Simulation summary

Compound	Case	Theory	Remark	Zr 3d XPS binding energy difference (solid vs. Fermi level minus gas-phase ZrF$_{4}$ vs. vacuum level) [eV]
orthorhombic Hf$_{0.5}$Zr$_{0.5}$O$_{2}$ capacitor with W(001) electrodes and 6.0 excess oxygen atoms per nm²	Zr atom (bonded to 6 O at 2.07 to 2.19 Å and 1 F at 2.10 Å; bonded to the added F; 2.9 Å into the orthorhombic Hf0.5Zr0.5O2 from the electrode's outer plane that the polarization points towards) at interstitial F (2.5 Å into the orthorhombic Hf0.5Zr0.5O2 from the electrode's outer plane that the polarization points towards) in a stack	PBEsol ΔSCF on r2SCAN geometries	atoms' shifts narrowly missed their lab check; one small model of the interface; the stack has a lower, rebuilt form; includes a wider rearrangement of the stack; a final state screened by an electron from the metal, up to 1 eV under the poorly screened one; the oxide's binding energies are probably too high	-9.31